According to DFT (PBEsol), Sc₂CO (space group P4/mmm, no. 123) has a minimum eigenvalue of the electron-phonon resistivity tensor ρe-ph at 300 K of 14.11 μΩ cm, a resistivity anisotropy ρ_max/ρ_min of 1.10, a phonon contribution to the electrical resistivity at 77 K (Ziman formula) of 0.44 μΩ cm, a relative temperature coefficient of the electron-phonon resistivity, d(ln ρ)/dT, at 300 K of 0.53 % per K, a Drude relaxation time at 300 K of 36.8 fs and a PBEsol plasma energy of 3.02 eV.
At the DD-r2SCANH level, titanium dioxide (space group Pnma, no. 62) shows a calculated band-gap energy of 4.21 eV. Experimentally, TiO2 (TiO2(B)) has a band gap of 3.0 eV (n-type).
According to PBE0, cesium hexafluorohafnate (space group Fm3̄m, no. 225) has a formation energy from the elements of -3.57 eV atom⁻¹.
At the PBEsol, with the gap widened to HSE06's level, Be₂ZnS₃ (space group Pmn2₁, no. 31) (carriers: holes) shows an optical dielectric constant ε∞ with the gap opened to match HSE06 of 5.0 and an ε_static (Eg widened to the HSE06 value) of 7.5.